Mo2SSe3, Cl_Se (site 2 of 3) in a sheet, site fraction 1/18; hybrid DFT (HSE06); calculated gap between filled and empty levels 0.000 eV
GeS2 [I-42d], Rh substituting for Ge, 1 in 10; DFT (PBEsol); net spin moment of the cell 1 μB; largest spin moment on one atom 0.409 μB